First-principles data

## La5Si4 [P41212]
r²SCAN results
nearest neighbours (Si–Si): 2.44 Å
nearest neighbours (La–Si): 3.05 Å

## Rb2Mg3PaF12 [No. 166]
HSE results
sizes of the largest moments within atomic spheres (Pa): 0.83 μB

## La2O2(O2) [No. 12]
r²SCAN results
mean Bader charge (La): 2.14 e
mean Bader charge (O): -1.07 e

## Cs4Fe2O5 [No. 15]
r2SCAN+U results
field gradient Vzz (Fe): 6.83 ×10²¹ V/m²
field gradient's asymmetry (Fe): 0.96

## BiTi8O7 [No. 65]
r²SCAN results
elastic constant (C11): 311 GPa
elastic constant (C12): 84.7 GPa
elastic constant (C13): 133 GPa
elastic constant (C22): 321 GPa
elastic constant (C23): 73.7 GPa
elastic constant (C33): 283 GPa

## Sc6PtP2S3 [C2/m]
r²SCAN results
formation energy: -1.8 eV/atom

## Fe2Pt8In [No. 12]
r²SCAN results
magnetisation: 0.60 T
spin polarisation at Fermi level: -34 %

## MgRhPt6 [No. 123]
r²SCAN results
nearest neighbours (Pt–Pt): 2.75 Å
nearest neighbours (Mg–Pt): 2.77 Å
nearest neighbours (Rh–Pt): 2.77 Å

## Ra3TiS5 [No. 140]
r2SCAN + SOC results
valence spin splitting: 0.00 meV
valence spin splitting coefficient α: 0.00 eV Å
conduction spin splitting: 0.00 meV
conduction spin splitting coefficient α: 0.00 eV Å

## C2H10GaN [C2/c]
r2SCAN+rVV10 shifted to the HSE06 gap results
refractive index at 589 nm (along b): 1.62
refractive index at 589 nm (at 33° from a): 1.64
refractive index at 589 nm (at 22° from c): 1.65

## TlMoO2F3 [No. 74]
r2SCAN+rVV10 results
field gradient Vzz (O): 5.30 ×10²¹ V/m²
field gradient's asymmetry (O): 0.28
quadrupole coupling size (O): 3.28 MHz
highest NQR line (O): 0.969 MHz

## La3SbPO [No. 11]
r2SCAN+rVV10 results
electrons per atom (filled shells, Sb 5p): 3.8
band centre from the Fermi level (filled shells, Sb 5p): -2.12 eV
electrons per atom (filled shells, P 3p): 3.8
band centre from the Fermi level (filled shells, P 3p): -2.61 eV
electrons per atom (filled shells, O 2p): 4.7
band centre from the Fermi level (filled shells, O 2p): -5.01 eV

## CoPdTe4 [C2/m]
r2SCAN+rVV10 results
unscreened plasma energy of free electrons: 4.16 eV
least unscreened plasma energy over polarisations: 3.27 eV
lowest plasmon: 18.20 eV
plasmonic quality −ε1/ε2 at 633 nm: 0.22
sunlight absorbed by an opaque piece: 38 %
daylight through a 10 nm film: 22 %

## In4BiTe2 [C2/m]
r2SCAN+rVV10 results
elastic constant (C44): 5.5 GPa
elastic constant (C55): 13.2 GPa
elastic constant (C66): 20.2 GPa
elastic constant (C15): 6.9 GPa
elastic constant (C25): 6.4 GPa
elastic constant (C35): 1.2 GPa

## Sc3ZrZn4 [No. 123]
r²SCAN results
remark: metallic, and in good metals electrons carry most of the heat
bulk over shear modulus: 1.78
longitudinal sound speed: 5.33 km/s
transverse sound speed: 3.02 km/s
mean sound speed: 3.36 km/s
Debye temperature: 379 K
minimum lattice thermal conductivity: 0.91 W/(m K)

## BaPtSi [No. 14]
r²SCAN results
resistivity times mean free path along worst axis: 53.6 ×10⁻¹⁶ Ω m²

## AcTeCl [P4/nmm]
r2SCAN+rVV10 results
quadrupole coupling size (Cl): 7.26 MHz
highest NQR line (Cl): 3.63 MHz

## Zr2SnGeTe2 [No. 115]
HSE results
theoretical band gap with spin-orbit coupling: 0.00 eV

## RbBaBiO4 [No. 107]
HSE results
theoretical least direct gap: 2.86 eV
theoretical band gap with spin-orbit coupling: 2.46 eV
theoretical least direct gap with spin-orbit coupling: 2.86 eV

## Mg3(AsO4)2 [No. 64]
r2SCAN + SOC results
valence spin splitting: 0.00 meV
valence spin splitting coefficient α: 0.00 eV Å
conduction spin splitting: 0.00 meV
conduction spin splitting coefficient α: 0.00 eV Å

## C10H10O4 [No. 2]
r2SCAN+rVV10 results
mean Bader basin volume (C): 10.4 Å³
mean Bader basin volume (H): 4.7 Å³
mean Bader basin volume (O): 17.0 Å³

## Tl2Cr3Se6 [No. 12]
r²SCAN results
sizes of spin moments (with spin-orbit coupling, Cr): 2.91 μB
net spin moment (with spin-orbit coupling): 8.41 μB per formula unit

## Na2MnOsO6 [No. 87]
r2SCAN+U results
states at the Fermi level: 0.25 per eV per atom

## C7H15NaO7Te [P21]
r2SCAN+rVV10 results
energy above hull: 161 meV/atom
cohesive energy: 4.27 eV/atom
density: 2.12 g/cm³
formation energy with spin-orbit coupling: -0.635 eV/atom

## C8H6N4O8 [No. 14]
r2SCAN+rVV10 results
energy above hull: 668 meV/atom
cohesive energy: 4.67 eV/atom
density: 1.74 g/cm³

## C2H5O5P [No. 19]
r2SCAN+rVV10 results
electrons per atom (filled shells, C 2p): 2.5
band centre from the valence band top (filled shells, C 2p): -4.36 eV
electrons per atom (filled shells, H 1s): 0.5
band centre from the valence band top (filled shells, H 1s): -5.81 eV
electrons per atom (filled shells, P 3p): 1.3
band centre from the valence band top (filled shells, P 3p): -5.25 eV

## Sr2CePuO6 [No. 14]
r²SCAN results
electron density of states mass: 34 m_e
effective density of conduction states at 300 K: 5.1e+21 per cm³
distance to the next conduction band of its spin: 0.00 eV
distance to the conduction bottom of the other spin: 0.04 eV
hole mass: 15 m_e
hole density of states mass: 7.1 m_e

## Ni5Pt2Cu [I4/mmm]
r²SCAN results
magnetisation: 0.51 T
spin polarisation at Fermi level: -70 %

## C7H3BaNO4 [No. 15]
r2SCAN+rVV10 shifted to the HSE06 gap results
onset of direct absorption at 1 per μm: 4.60 eV
theoretical onset above band gap: 0.14 eV
onset of direct absorption at 10 per μm: 4.84 eV
direct absorption at 589 nm: 0.00 per μm
efficiency of an ideal solar cell 0.5 μm thick by direct absorption: 0.0 %

## SrCaOTe [P4/nmm]
r²SCAN results
electron effective mass: 0.35 m_e

## K3Cu2RhF9 [No. 12]
r2SCAN+U results
magnetic moment: 0.1 μB/atom

## VP4 [C2/c]
r²SCAN results
states at the Fermi level: 0.24 per eV per atom